Simulation summary

## TlHfS2F [P2_1/m]
HLE16 results
calculated minimum direct energy gap: 1.778 eV

## Mn3AlB4 [Pmmm], neutral Al vacancy, 32-atom cell
PBEsol+DMFT results
largest local d moment surviving at long times in the paramagnet: 1.275 μB
largest instantaneous d-shell magnetic moment: 2.179 μB

## NaMg7C12 [P1], middle pair
DFT-r2SCAN results
remark: doubtful: the cells may be in different spin or electronic states, so their differences needn't come from the stated change
calculated widest band gap in the vicinity of the Fermi level: 1.753 eV

## Cs2MoOCl5 (100) surface [I4mm], 14.3 Å film
HSE12s results
calculated band gap Eg: 3.02 eV

## V2Co3NiSi6 [R3m], neutral vanadium antisite on the Si site (site 6 of 6), 36-atom cell, from the pure elements
PET-OMat-S (machine-learned potential) results
defect formation enthalpy ΔHf: 1.86 eV

## RbSr2TaO5 (010) surface [Immm], 9.4 Å film
DFT-PBEsol results
IP: 4.84 eV

## Mg14NiSn [Amm2]
AM05 results
density of states within about 0.4 eV of the Fermi energy: 0.407 states/eV per atom

## Ag4Cu (101) surface [P4/nmm], 11.3 Å film
DFT-PBEsol results
surface formation energy: 1.19 J/m²

## TaRhNiCu [I-4m2], (100) surface, 7.6 Å film
DFT (LDA) results
calculated band gap Eg: 0.00 eV

## Cu2ZnGaTe4 [I-42m]
DFT-r2SCAN results
density of states within about 0.4 eV of the Fermi energy: 0.435 states/eV per atom

## WAlO4 [C2/m]
PBE0 results
calculated widest band gap in the vicinity of the Fermi level: 3.103 eV
calculated E_gap (HOMO-LUMO): 3.103 eV

## TaVMo6 [P4/mmm], Hf substituting for Ta, 1 in 4
DFT-r2SCAN results
density of states within about 0.4 eV of the Fermi energy: 0.524 states/eV per atom

## CuHg2GaTeS3 [Cm]
PBEsol+D3(BJ) results
remark: doubtful: it includes the strain energy of another functional's geometry
formation energy per atom: -0.34 eV per atom

## ScAuZnAl (110) surface [F-43m], 9.1 Å film
optB88-vdW results
work function Φ: 4.42 eV

## Ca9In4N [P-1], Ca(i)[0], 28-atom cell
DFT-r2SCAN results
density of states within about 0.4 eV of the Fermi energy: 0.682 states/eV per atom

## Zr3TaSi2 (110) surface [Fmm2], 11.3 Å film
DFT-r2SCAN results
density of states within about 0.2 eV of the Fermi energy: 0.672 states/eV per atom